Simulation summary

HSE06 on r2SCAN geometries gives an O atom (bonded to 2 In and 2 Zn; 2.83 Å from the defect) (the lower in coupling of 2 such) at an O vacancy holding one H (charge -1; as H on metal; the missing O was bonded to 1 In and 3 Zn; nearest metals Zn at 1.9 Å, Zn at 2.1 Å, In at 2.3 Å, Zn at 2.4 Å and Zn at 2.8 Å) in In-Zn-O in the amorphous phase (In:Zn at. ratio 1:2) (remark: such values missed their lab check; a learned potential made the glass; it may ionize in a larger cell; metals trap two of the electrons, and in HSE06 such forms are almost never as stable as charge +1) a ¹⁷O quadrupole coupling constant (C_Q) of -1.73 MHz.

r2SCAN with semicore states predicts that an O atom (bonded to 2 In and 2 Ga at 1.90 to 2.44 Å) in amorphous In-Ga-Zn oxide (In:Ga:Zn = 1:4:1) (defect-free, quenched sample 7) (remark: such values missed their lab check; a learned potential made the glass) has a ¹⁷O quadrupole coupling constant (C_Q) of 3.64 MHz.

LAK on r2SCAN geometries gives an O atom (bonded to 2 In and 2 Zn at 1.93 to 2.27 Å) in amorphous 5:1:6 indium-gallium-zinc oxide (defect-free quenched configuration #7) (remark: such values missed their lab check; a learned potential made the glass) a ¹⁷O quadrupole coupling constant (C_Q) of 2.10 MHz.

HSE06 on r2SCAN geometries predicts that an O atom (bonded to 2 Ga and 1 Zn; 3.28 Å from the defect) at an O vacancy holding two H (charge 0; as two H on metals; the missing O was bonded to 2 Ga and 1 Zn; nearest metals Ga at 1.7 Å, Zn at 1.8 Å, Ga at 2.1 Å, Ga at 3.0 Å and Ga at 3.3 Å) in Ga-Zn-O in the amorphous phase (Ga:Zn at. ratio 2:1) (remark: such values missed their lab check; a learned potential made the glass) has a ¹⁷O quadrupole coupling constant (C_Q) of -4.58 MHz.

HSE06 on r2SCAN geometries predicts that an O atom (bonded to 3 In and 1 Ga; 3.64 Å from the defect) at an O vacancy (charge +2; the missing O was bonded to 3 In; nearest metals In at 2.2 Å, In at 2.3 Å, In at 2.4 Å, Ga at 3.6 Å and Ga at 3.8 Å) in amorphous In-Ga oxide (In:Ga = 3:1) (remark: such values missed their lab check; a learned potential made the glass; includes a lasting rearrangement of the glass) has a ¹⁷O quadrupole coupling constant (C_Q) of 3.03 MHz.

LAK on r2SCAN geometries predicts that an O atom (bonded to 2 In and 2 Zn; 2.62 Å from the defect) at an O vacancy with one H 3.5 Å away (charge -1; as H on metal; the missing O was bonded to 3 In and 1 Zn; the metals nearest to the vacant site are In at 1.9 Å, In at 2.2 Å, In at 2.2 Å, In at 2.4 Å and Zn at 2.9 Å) in amorphous 4:2:3 indium-gallium-zinc oxide (remark: such values missed their lab check; a learned potential made the glass; it may ionize in a larger cell; metals trap two of the electrons, and in HSE06 such forms are almost never as stable as charge +1) has a ¹⁷O quadrupole coupling constant (C_Q) of 2.69 MHz.

LAK on r2SCAN geometries predicts that an O atom (bonded to 3 In and 1 Ga at 2.09 to 2.24 Å) in amorphous 3:2:1 indium-gallium-zinc oxide (defect-free quenched configuration #4) (remark: such values missed their lab check; a learned potential made the glass) has a ¹⁷O quadrupole coupling constant (C_Q) of 2.57 MHz.

HSE06 on r2SCAN geometries predicts that an O atom (bonded to 3 In; 3.45 Å from the defect) at interstitial H (charge -1; as a hydroxyl; nearest metals Ga at 2.3 Å, Zn at 2.6 Å, In at 2.7 Å, Ga at 2.8 Å and In at 2.8 Å) in amorphous 3:1:2 indium-gallium-zinc oxide (remark: such values missed their lab check; a learned potential made the glass; it may ionize in a larger cell; metals trap two of the electrons, and in HSE06 such forms are almost never as stable as charge +1) has a ¹⁷O quadrupole coupling constant (C_Q) of 3.95 MHz.

r2SCAN with semicore states gives an O atom (bonded to 1 In and 2 Ga at 1.87 to 2.18 Å) in In-Ga-O in the amorphous phase (In:Ga at. ratio 1:2) (defect-free quenched configuration #7) (remark: such values missed their lab check; a learned potential made the glass) a ¹⁷O quadrupole coupling constant (C_Q) of 5.99 MHz.

HSE06 on r2SCAN geometries gives an O atom (bonded to 1 In and 3 Zn; 2.63 Å from the defect) at interstitial H (charge -1; as H on metal; nearest metals In at 1.8 Å, In at 2.0 Å, Zn at 2.5 Å, Zn at 2.7 Å and In at 2.9 Å) in amorphous In-Ga-Zn oxide (In:Ga:Zn = 5:1:3) (remark: such values missed their lab check; a learned potential made the glass; usually not the lowest form at this charge) a ¹⁷O quadrupole coupling constant (C_Q) of 2.98 MHz.

DFT (r2SCAN) predicts that an O atom (bonded to 4 In; 2.75 Å from the defect) at interstitial H (charge -1; as a hydroxyl; nearest metals In at 2.4 Å, Zn at 2.5 Å, In at 2.7 Å, In at 2.9 Å and In at 2.9 Å) in amorphous In-Zn oxide (In:Zn = 5:1) (remark: such values missed their lab check; a learned potential made the glass; it may ionize in a larger cell; metals trap two of the electrons, and in HSE06 such forms are almost never as stable as charge +1) has a ¹⁷O quadrupole coupling constant (C_Q) of -1.57 MHz and a quadrupole asymmetry parameter η of 0.54.

HSE06 on r2SCAN geometries gives an O atom (bonded to 3 In and 1 Zn; 3.79 Å from the defect) at an O vacancy (charge 0; the missing O was bonded to 3 In and 1 Zn; nearest metals In at 1.8 Å, In at 2.1 Å, Zn at 2.4 Å, In at 2.4 Å and Ga at 2.9 Å) in amorphous In-Ga-Zn oxide (In:Ga:Zn = 3:1:1) (remark: such values missed their lab check; a learned potential made the glass) a ¹⁷O quadrupole coupling constant (C_Q) of 1.56 MHz.